- monoclinic zirconium oxide, Ga–vacancy defect pair (Ga_{Zr}–V_{O}), charge -2, spin 1/2, on the O site with 3 Zr at a mean 2.09 Å, about C1 symmetry, nucleus: Zr with 7 O at 2.09 to 2.27 Å, 3.36 Å from the atom with the most spin: PBEsol on HSE06 geometries (remark: hardly checked against measurements for such a metal; the orbital term is left out, and may be large; the isotropic part lacks core polarization) axial ⁹¹Zr hyperfine coupling b (A∥ = a + 2b) -3.74 MHz